Calculated properties

[DFT (PBEsol)] Rb₂TeBr₂Cl₂I₂ (C2/m): energy of formation = -1.19 eV/atom
[optB88-vdW] Hf₂S₃Se (Pm), 2D form, 1 layer: mean electron mass = 0.42 m_e
[r2SCAN meta-GGA] Sn2Ge3S2Se3 (Cm), Li substituting for Ge (site 1 of 3), 1 in 9 (remark: doubtful: it relaxed to a cell whose proportions differ from the given one's by over 8%): calculated widest gap near the Fermi level = 0.455 eV, calculated gap between filled and empty levels = 0.000 eV
[optB86b-vdW] Sc₂AsSb (P4/mmm), Bi substituting for As, 1 in 8: density of states within about 0.4 eV of the Fermi level = 0.196 states/eV per atom
[DFT (PBEsol)] K₂CuCoH₆, (11-20)-oriented film, about 11 Å thick (on the ordered crystal's own axes), with Br for the outermost H: height between the outermost atoms = 12.22 Å, distance from a replaced site to the nearest atom of the rest of the film = 2.455 Å
[HSE06 hybrid DFT] Mn2AlCoC4 (C2): calculated band gap = 0.00 eV
[r2SCAN meta-GGA] CoPt₂Cu₂ (R-3m) (remark: without LO-TO splitting): top optical phonon = 256 cm-1
[r²SCAN+rVV10] NbNiSn (F-43m): volume = 17.6 Å³/atom